Calculated properties

| Compound | Symmetry | Case | Functional | Remark | Result |
|---|---|---|---|---|---|
| HfZrTiN3 | No. 107 | neutral Zr vacancy defect (Vac_Zr), 30-atom cell | PBE | - | mean outward relaxation of the nearest neighbours around the defect 0.074 angstrom; displacement d_max of the most displaced host atom 0.144 angstrom |
| CdMnS2 | No. 160 | (11-20) facet, 6.1 Å film | HSE06 | not the ground state | maximum local spin moment 4.473 μ_B |
| BiInSe3 | - | Ga dopant on an In site (Ga_In) in a sheet, under -0.8% of biaxial strain in its plane, 1 in 7 | HSE06+D3(BJ)-ATM | doubtful | ionisation energy 6.5 eV |
| NbO | No. 221 | (110) facet, 10.9 Å film | PBEsol | - | density of electronic states g(E) within roughly 0.2 eV on either side of the Fermi level 0.571 states/eV per atom |
| VSn2S6 | No. 12 | - | PBE+D3(BJ) | - | magnetic moment 0.1 μB/atom |
| ordered In0.5Ga0.5P0.5As0.5 | No. 24 | - | r2SCAN | - | unit-cell parameter a 5.790 angstrom; lattice constant b 5.794 angstrom; unit-cell parameter c 11.49 angstrom |
| Ag | - | (001) slab, about 8 Å thick, with Co for the outermost Ag | PBE | - | magnetic moment 1.0 μB/atom |
| YAlO3 | R-3c | (11-20) surface, 10.5 Å film | HSE06 | - | calculated band gap 5.7 eV |
| Pd4Se3S5 | R3 | - | r2SCAN | - | density of electronic states g(E) within roughly 0.4 eV on either side of the Fermi level 0.564 states/eV per atom |
| ordered Sn0.5Ge0.5Te | No. 8 | (010) facet, 6.4 Å film | PBEsol | - | calculated Eg (direct) 0.517 eV |
| Ti2CN | Pmmn | neutral H interstitial, 32-atom cell | r2SCAN | - | displacement d_max of the most displaced host atom 0.120 angstrom |
| antiperovskite Sc3AlN | - | - | rVV10 | - | density of electronic states g(E) within roughly 0.4 eV on either side of the Fermi level 0.433 states/eV per atom |
| Ni2InBi | No. 31 | (100) facet, 4.1 Å film | vdW-DF-cx | - | density of electronic states g(E) within roughly 0.2 eV on either side of the Fermi level 0.821 states/eV per atom |
| h-TiAl2 | - | (100) facet, 7.8 Å film | PET-MAD-S 1.6 (machine-learned potential) | - | specific surface energy 1.9 J m-2 |
| HfTa2Si6 | No. 21 | (001) facet, 6.6 Å film | PET-OMat-S (machine-learned potential) | - | specific surface energy 1.9 J m-2 |
| CsKNa2Se2 | P-4m2 | - | r2SCAN | - | maximum phonon frequency at Γ (simulation cell) 162.3 cm⁻¹ |